{"formula": "Ba3In2O6", "sg": "I4/mmm", "xc": "r2SCAN", "net spin moment [μB/atom]": 0.00}
{"formula": "BC4CuN4 (1 1 1)", "sg": "P-43m", "xc": "r2SCAN", "remark": "may be polar", "surface energy σ [J/m^2]": 0.39}
{"formula": "NbO4Tl", "sg": "P2/c", "xc": "AFQMC on the volume (with the RPA's size correction)", "AFQMC bulk modulus [GPa]": 151.5, "AFQMC atomic volume [Å³/atom]": 12.59, "AFQMC volume correction [%]": -1.9}
{"formula": "Cr3Pt3Ti2", "sg": "Pmmm", "xc": "r2SCAN", "ΔHf [eV per atom]": -0.59}
{"formula": "BiLa3O6", "sg": "P2_1/m", "xc": "r2SCAN", "modulus of elasticity in shear [GPa]": 39, "elastic modulus (E) [GPa]": 106}
{"formula": "BLaPdPt3", "sg": "P6/mmm", "xc": "r2SCAN", "ΔHf [eV per atom]": -0.87}
{"formula": "CoPu3", "sg": "Cmcm", "xc": "r2SCAN", "ΔHf [eV per atom]": -0.03}
{"formula": "eta-carbide CMo3Ni3", "xc": "r2SCAN", "ΔHf [eV per atom]": -0.04}